Simulation summary

ligand-exchange pathway from SiH3N(CH3)2 + AlI3 to SiH2IN(CH3)2 + AlHI2 in the gas phase
functional: ωB97M-V//ωB97X-D3(BJ)
remark: not checked against measurements
ΔrH(298 K): 37.6 kJ mol⁻¹
reaction Gibbs energy ΔrG at 100 °C and 1 bar: 36.2 kJ mol⁻¹
reaction Gibbs energy ΔrG at 200 °C and 1 bar: 35.8 kJ mol⁻¹
reaction Gibbs energy ΔrG at 300 °C and 1 bar: 35.2 kJ mol⁻¹
reaction Gibbs energy ΔrG at 400 °C and 1 bar: 34.7 kJ mol⁻¹

hexagonal GaN (gallium nitride) (#186), c-type threading dislocation, b = [0001], line direction [0001], lowest-energy core found, dislocation dipole with 18 Å core separation
functional: dielectric-dependent r2SCAN hybrid on r2SCAN geometries
remark: not checked against measurements
total dislocation energy per unit length, core plus elastic: 3.770 eV/Å

[WF7(OH)]²⁻(aq), triangular dodecahedral, 2S+1 = 1
functional: B3LYP-D4/C-PCM with no outer waters
harmonic frequency of the highest-energy normal mode: 3753 cm-1

SiO2/Si0.75Ge0.25(001) system with the in-plane lattice parameter fixed to that of Si, added As atom (bonded to 3 Si at 2.42 to 2.46 Å; 0.6 Å into the Si0.75Ge0.25 from the interface) at a Si dangling bond (backed by three Si) with As in place of the Si (charge 0; 0.6 Å into the Si0.75Ge0.25 from the interface) in a stack
functional: r2SCAN ΔSCF on HSE06 geometries
remark: atoms' shifts narrowly missed their lab check; one small model of the interface; the alloy is an ordered stand-in
As 3d ΔBE, solid (vs. Si0.75Ge0.25 VBM) minus AsH3 gas (vs. vacuum level): -7.95 eV